DFT results

1. ScInGa2O6 (Cm): PBE (remark: doubtful: it includes the strain energy of another functional's geometry) mixing enthalpy with respect to Cm InGaO3 and Cm ScGaO3 7.206 meV atom⁻¹